Computed values

HISS+SOC gives the (110) surface plane of BiF₃ (space group Cmcm) (film thickness 13.7 Å) a theoretical smallest direct gap of 6.056 eV.
HSE06 gives Au at the Ni position (Au_Ni) in Co₅NiS₈ (space group F4̄3m) (1 in every 4 substituted) (remark: doubtful: the cells may be in different spin or electronic states, so their differences needn't come from the stated change) a substitution energy of 0.44 eV.
r2SCAN gives Se at the S position (Se_S) (next to 2 Cu and 2 Zr) in a sheet of Cu₂ZrS₃ (1 in every 18 substituted) an ionization potential of 5.45 eV.
vdW-DF2 gives the (100) surface of SrTaIr (space group P4/nmm) (9.0 Å film) a work function of 2.73 eV.
PBEsol predicts that MnAuCuAl (space group F-43m) has a bulk modulus of 144 GPa.
PET-OMat-S (machine-learned potential) predicts that a neutral Al vacancy (V_Al) in W₅MoAl₂ (space group P4̄m2) (32-atom supercell, elemental reference states) has a formation energy of 3.70 eV.
MGGAC predicts that Sc₂GeO₂ (space group I4/mmm) has a density of states within about 0.4 eV of the Fermi level of 0.191 states/eV per atom.
vdW-DF-cx predicts that the (010) surface of TiNbRu3Al (space group Amm2) (6.4 Å film) has a work function of 4.34 eV.
HSE06 predicts that Sn at the In position (Sn_In) in Y₃IrPdAgIn₃ (space group P3) (1 in every 9 substituted) has a density of states within about 0.4 eV of the Fermi level of 0.382 states/eV per atom.
PBEsol gives a neutral La vacancy (Vac_La) in LaVNiP₂ (space group I4̄m2) (25-atom supercell, elemental reference states) a formation energy of 3.42 eV.
r2SCAN predicts that the (100) surface plane of NbW₄ (space group C2/m) (film thickness 19.4 Å) has a density of states within about 0.2 eV of the Fermi level of 0.489 states/eV per atom.
v2-sregTM predicts that the (110) surface plane of Ca₂AgIn (space group Fm3̄m) (film thickness 5.3 Å) has a work function of 3.13 eV.
HSE06 predicts that a thin (100)-oriented layer of Ti₂C (thickness ~10 Å, Ta replacing the outermost Ti atoms) has a theoretical band gap of 0.00 eV.
PBEsol gives a neutral Ni-on-Si antisite (Ni_Si) (9-fold site) in Hf₂ZrNi₄Si₄ (space group C2/m) (33-atom host supercell) a density of states within about 0.4 eV of the Fermi level of 0.498 states/eV per atom.
PBEsol gives LaY₄Ag (space group P4/mmm) an elastic constant C33 of 50.05 GPa, an elastic constant C44 of 33.71 GPa, a Poisson's ratio (Hill average) of 0.298, a longitudinal speed of sound in a polycrystal of 3.553 km/s, a transverse speed of sound in a polycrystal of 1.907 km/s and an elastic Debye temperature of 206.3 K.
r2SCAN gives a (100) film of InSnBi (about 9 Å thick, with Au for the outermost In) (remark: doubtful) a density of states within about 0.2 eV of the Fermi level of 0.490 states/eV per atom.
PBEsol predicts that the (100) surface plane of Hg₅S₂Se₂Te (space group I4̄m2) (film thickness 4.3 Å) has a theoretical band gap of 0.76 eV.
vdW-DF3-opt1 gives Cs2PdSe2 (space group Pbam) a volume of 31.3 Å³/atom.
SG4 gives the (010) surface plane of CdSnO₃ (space group P2₁/m) (film thickness 8.1 Å) an electron affinity of 4.77 eV.
OFR2 gives SrZnRhSn2 (space group P4/nmm) (remark: doubtful) a density of states within about 0.2 eV of the Fermi level of 0.472 states/eV per atom.
HSE06+D3(BJ) gives Bi₃Sb₉Se₁₁ClTe₆ (space group Cm) a theoretical widest gap near the Fermi level of 0.772 eV and a theoretical gap between filled and empty levels of 0.000 eV.
r2SCAN predicts that a neutral Y vacancy (V_Y) (12-fold site) in Y₄O (space group Pm3̄m) (Y-rich limit, 35-atom supercell) has a formation energy of 1.17 eV.
HSE06 predicts that MgLaIrGe₂ (space group I4̄m2) has a density of states within about 0.2 eV of the Fermi level of 0.316 states/eV per atom.
PET-MAD-S 1.6 (machine-learned potential) predicts that Pt₂GeBi (space group Pbcm) has a volume of 20.0 Å³/atom.
PBEsol gives the (101) surface plane of RhCo₂Ni₂Al₅ (space group P4/mmm) (film thickness 5.6 Å) a magnetic moment of 0.15 μB/atom.
BLYP gives Ir at the Co position (Ir_Co) in RuCo₂CuAl₄ (space group C2/m) (1 in every 8 substituted) a density of states within about 0.4 eV of the Fermi level of 0.396 states/eV per atom.
PBEsol+DMFT gives CuMoO4 (space group C2/c) a largest lasting moment of a d shell in the paramagnet of 0.801 μB and a largest instantaneous moment of a d shell of 0.928 μB.
HSE06+D3(BJ) predicts that PtBr₂I₂ (space group P1̄) has a theoretical widest gap near the Fermi level of 1.758 eV and a theoretical gap between filled and empty levels of 1.758 eV.
r²SCAN+SOC predicts that the (112̄0) surface plane of HfNbCSn (space group P3̄m1) (film thickness 6.5 Å) (remark: doubtful: it includes the strain energy of another functional's geometry) has a surface energy of 2.13 J/m2.
PBEsol gives a neutral C vacancy (V_C) (site 5 of 6) in Nb₂WSi₃C₆ (space group P3m1) (48-atom supercell, elemental reference states) a formation energy of 0.71 eV.
In the lab, LaAlO3 (amorphous) shows a band gap of 5.6 eV. r2SCAN gives LaAlO₃ (space group Imma) a theoretical band gap of 4.23 eV.
r2SCAN gives the (11-20) surface of CePdP (space group P63/mmc) (4.1 Å film) a magnetic moment of 0.33 μB/atom.